Simulation summary

[PBE+D3(BJ)] monoclinic ZrPtS2Se2 (space group Pm), 2D form, layer number N = 1 (remark: doubtful): electron affinity = 4.9 eV
[LAK] PbSnTe2 (space group P4/mmm), (110) surface, 12.7 Å film: electron affinity = 3.4 eV
[GGA-PBEsol] Zr6MnTe2 (space group P-62m): calculated band gap = 0.0 eV
[GGA-PBE] orthorhombic ordered Hf0.75Zr0.25O2 (space group Amm2), Vac_Hf^{0} (site 2 of 2), cell size N_atoms = 24: calculated gap between filled and empty levels = 0.077 eV
[HSE06@PBE] MoSSe (space group P-3m1), sheet, 1 layer (remark: doubtful): electron affinity = 3.2 eV
[GGA-PBEsol] zinc-blende InAs (space group F-43m), In_As^{0}, cell size N_atoms = 32 (remark: doubtful: the moment doesn't fit the electron count, so bands are partly filled on this k-mesh): net spin moment of the cell = 0.961 μB, largest spin moment on one atom = 0.127 μB
[r²SCAN] monoclinic ordered ThNBr0.5Cl0.5 (space group P2_1/m), S_Br, 1/4 substitution: calculated widest gap near the Fermi level = 2.521 eV, calculated gap between filled and empty levels = 0.000 eV
[GGA-PBE] trigonal TaSi3C4 (space group P3m1): density of states within about 0.4 eV of the Fermi level = 0.158 states/eV per atom